RuO3 adsorbed on Ru(10-15); rev-vdW-DF2; ΔZPE of adsorption: 0.03 eV; net Bader charge of the adsorbate: -1.53 e; adsorbate-induced work function change, one adsorbate per 1.35 nm²: 0.35 eV; highest harmonic vibrational frequency of the adsorbate: 597 cm⁻¹
HCl adsorption on the pristine WC(0001) slab with W termination, adsorbed without dissociation, 1.14/nm²; RPBE (remark: at best metastable, as a reacted form is lower in r2SCAN+rVV10); min. d(Cl–W), adsorbate Cl to surface W: 2.96 Å